Simulation summary

NH2/H-terminated AlN(10-10) (one NH2 per surface Al, one H per surface N), etch step *Al + *NH + HCl(g) + H2O(g) → *Al-Cl + *NH-H + H2O(g) (HCl splitting its H-Cl bond over Al and NH, with H2O as the proton's relay), 0.93 nm² cell / RPBE//r²SCAN+rVV10 (remark: not checked against measurements) / E_rxn (non-interacting products minus non-interacting reactants): 2.30 eV